## LaHgO$_2$Br in P2$_1$/m
r²SCAN shifted to the HSE06 gap results
refractive index at 589 nm for light polarized along b: 2.11
principal refractive index at 589 nm (axis nearly normal to the ab plane): 2.13
index of refraction at 589 nm along a principal axis tilted 5° from a: 2.22

## RbCrS2 in R-3m
DFT-r2SCAN results
T$_{MF}$: 245 K
Curie–Weiss temperature: 243 K

## Ti$_2$CrNi$_9$ intermetallic in P4/mmm
DFT-r2SCAN results
volume: 11.3 Å3/atom

## Sc$_3$Ni$_8$Pt intermetallic in R3m
DFT-r2SCAN results
enthalpy of formation: -0.49 eV/atom

## YScPt$_2$ intermetallic in P4/mmm
DFT-r2SCAN results
mean Bader charge on yttrium atoms: 1.74 e
mean Bader charge on scandium atoms: 1.68 e
mean Bader charge on platinum atoms: -1.71 e

## CsKGeTeS$_2$ in C2/m
r²SCAN+rVV10 results
band center ε_3p − E$_{VBM}$ of occupied S states: -2.22 eV

## Cs$_3$Eu$_2$I$_2$Br$_5$ in I4/mmm
r²SCAN+rVV10 results
minimum Eu–Br interatomic distance: 2.93 Å
minimum Eu–I interatomic distance: 3.17 Å
minimum Cs–I interatomic distance: 3.78 Å
minimum Cs–Br interatomic distance: 3.89 Å

## Sr$_2$GeO$_4$ in P2$_1$/m
DFT-r2SCAN results
enthalpy of formation: -2.67 eV/atom

## Ag2SnTe2 in Pm
r²SCAN+rVV10 results
C11: 39.3 GPa
C12: 18.2 GPa
C13: 17.9 GPa
C22: 56.5 GPa
C23: 39.4 GPa
C33: 52.3 GPa

## YRh2Sb2 in P4/nmm
DFT-r2SCAN results
ε′(633 nm): -1.3
ε$_2$ at 633 nm: 13

## Y$_2$MgMnO$_6$ (yttrium magnesium manganese oxide) in P2$_1$/c
r²SCAN+U results
elastic shear modulus: 101 GPa
Young's modulus (Y): 256 GPa
Poisson's ratio ν: 0.26
density: 5.39 g cm⁻³
bulk modulus: 181 GPa
elastic anisotropy index Aᵁ: 0.10

## CrIrTe4 in C2/m
r²SCAN+rVV10 results
C44: 9.5 GPa
C55: 14.1 GPa
C66: 25.2 GPa
C15: -3.0 GPa
C25: -5.5 GPa
C35: -9.1 GPa

## ScTi$_2$Sb (scandium titanium antimonide) in Cmcm
DFT-r2SCAN results
Sc 3d orbital occupancy per atom: 2.0
scandium 3d band centre (filled states only, Fermi level at zero): -1.73 eV
Ti 3d orbital occupancy per atom: 2.9
titanium 3d band centre (filled states only, Fermi level at zero): -1.26 eV
Sb 5s orbital occupancy per atom: 1.5
antimony 5s band centre (filled states only, Fermi level at zero): -10.19 eV

## Ti$_4$Cu$_2$N (titanium copper nitride) in Fd$\bar{3}$m
DFT-r2SCAN results
N(E$_F$): 0.55 per eV per atom

## FeIr intermetallic in I4$_1$/amd
DFT-r2SCAN results
bulk resistivity times mean free path along the axis where the product is largest: 12.5 ×10⁻¹⁶ Ω m²

## Ba$_3$Bi$_2$RuO$_9$ (barium bismuth ruthenium oxide) in P$\bar{1}$
DFT-r2SCAN results
volume: 15.7 Å3/atom

## Co10B3Sb in Fm-3m
DFT-r2SCAN results
volume: 10.2 Å3/atom

## La$_3$GdCu$_2$O$_8$ (lanthanum gadolinium copper oxide) in P4mm
DFT-r2SCAN results
volume: 13.9 Å3/atom

## C$_{10}$H$_{14}$N$_2$O$_8$P$_2$Zn$_2$ in P2$_1$/c
r²SCAN+rVV10 results
in-plane electron effective mass: 6.9 m0
electron density-of-states effective mass: 11 m0
effective density of states at the conduction band edge at 300 K: 9e+20 cm^-3
ΔE to next CB: 0.00 eV
valence band DOS mass: 22 m0
hole effective density of states (Nv) at 300 K: 2.5e+21 cm^-3

## CaCoOS in P63mc
DFT-HSE06 results
calculated minimum direct band gap: 3.35 eV

## CaMgB$_{14}$ (calcium magnesium boride) in Imma
DFT-r2SCAN results
B 2p orbital occupancy per atom: 2.5
band center ε_2p − E$_{VBM}$ of occupied B states: -4.57 eV

## Ti$_4$PdCu intermetallic in P4/mmm
DFT-r2SCAN results
remark: metallic, and in good metals electrons carry most of the heat
bulk/shear modulus ratio: 2.44
speed of sound (longitudinal): 5.86 km/s
shear sound velocity: 3.02 km/s
average speed of sound: 3.38 km/s
Θ$_D$: 403 K
amorphous limit of the lattice thermal conductivity: 1.1 W/(m K)

## Nb$_7$Pt intermetallic in R$\bar{3}$m
DFT-r2SCAN results
calculated bandgap: 0.00 eV

## Ce(IO$_3$)$_3$ in P2$_1$/c
DFT-r2SCAN results
energy above the convex hull: 19 meV/atom
cohesion energy: 3.61 eV/atom
density: 5.38 g cm⁻³
formation energy per atom including spin-orbit coupling: -1.029 eV/atom
experiment: Ce(IO3)3 (phase not stated): density = 5.35 g/cm³ (calculated X-ray density), formation enthalpy = -332 kcal/mol (298 K)